Calculated properties

## Bi₂CeLi₃ in P3̄m1
r2SCAN+rVV10 results
density: 6.72 g/cm³
energy above competing phases: -36 meV/atom
cohesive energy: 3.21 eV/atom

## Be₁₅CuS₁₆ in I4̄2m
r2SCAN results
density: 2.52 g/cm³
energy above competing phases: 25 meV/atom
cohesive energy: 4.51 eV/atom

## Bi₂Mg₂La in P3̄m1
r2SCAN+rVV10 results
density: 6.60 g/cm³
energy above competing phases: 43 meV/atom
cohesive energy: 3.23 eV/atom
states at Fermi level: 0.50 per eV per atom

## Ba5Nb4O15 in P-3m1
r2SCAN+rVV10 results
density: 6.31 g/cm³
energy above competing phases: -58 meV/atom
cohesive energy: 6.63 eV/atom